First-principles data

a free-standing (110) film of 6 cation layers cut from tetragonal (P42/nmc) ZrO2, indexed on a 3.6 × 3.6 × 5.2 Å cell, with 1 H2O taken up on each face per 26 Å² cell by r2SCAN on r2SCAN+rVV10 geometries (remark: the same calculation in r2SCAN+rVV10 missed its lab check; it may have no barrier to the lower form; only metastable) => surface energy per unit area (mean of both faces, relative to the crystal and free H2O at 0 K) 0.8 J m-2, mean H2O uptake energy per molecule, relative to the adsorbate-free film (negative if downhill) -1.795 eV
a free-standing (011) film of 8 cation layers cut from monoclinic (P21/c) HfO2, at +3% biaxial strain, bare by PBEsol in Quantum ESPRESSO on r2SCAN+rVV10 geometries (remark: not checked against measurements) => surface energy per unit area (mean of both faces, relative to the equally strained crystal) 1.5 J m-2
antipolar Pbca Hf0.5Zr0.5O2 (211) slab in vacuum (5 cation layers), Miller indices referred to a 10.0 × 5.2 × 5.1 Å cell, alternating Hf and Zr planes, clean surface by r2SCAN on r2SCAN+rVV10 geometries (remark: not checked against measurements) => surface energy per unit area (mean of both faces) 1.3 J m-2, energy measured from that of the bulk P21/c monoclinic structure 408.8 meV per cation, bulk energy of the parent phase with respect to monoclinic P21/c bulk 40.9 meV per cation, magnitude of the vacuum-level offset between the two faces 0.05 eV
dinickel silicide (012) surface in Pnma, orthorhombic, outer planes as cut: Ni/Ni/Si/Si at depths of 0.0/0.1/0.3/0.5 Å, axes: 5.0 × 3.7 × 7.0 Å by rev-vdW-DF2 (remark: not checked against measurements) => surface energy per unit area 2.2 J m-2
a free-standing (112) film of 6 cation layers cut from anatase (I41/amd) TiO2, with 2 H2O taken up on each face per 29 Å² cell by HSE06 on r2SCAN+rVV10 geometries (remark: the same calculation in r2SCAN+rVV10 missed its lab check) => surface energy per unit area (mean of both faces, relative to the crystal and free H2O at 0 K) -0.2 J m-2, mean H2O uptake energy per molecule, relative to the adsorbate-free film (negative if downhill) -0.985 eV
unsupported (100) nanosheet of 5 cation layers taken from the Pbcn polymorph of GeO2 (isostructural with α-PbO2), clean slab, indexed to a 4.3 × 5.3 × 4.8 Å bulk cell by LDA on r2SCAN+rVV10 geometries (remark: not checked against measurements) => surface energy per unit area (mean of both faces) 1.9 J m-2, relative energy with respect to the bulk rutile phase (P42/mnm) 699.5 meV per cation, relative energy of the corresponding bulk phase (bulk rutile, P42/mnm, taken as zero) 91.3 meV per cation, magnitude of the vacuum-level offset between the two faces 0.01 eV